Q: What does DFT (r2SCAN) give for AgLiGeO3 (space group Pnma, #62)?
A: The hole eff. mass (b direction) is 0.70 m_e, the c-axis hole mass m_h,c is 3.0 m_e and the effective mass of holes in the a direction is 20 m_e.

Q: What does DFT (r2SCAN) give for Li4SnO4 (space group Cmcm)?
A: The c-axis hole mass m_h,c is 2.9 m_e, the effective mass of holes in the a direction is 4.1 m_e and the hole eff. mass (b direction) is 4.6 m_e.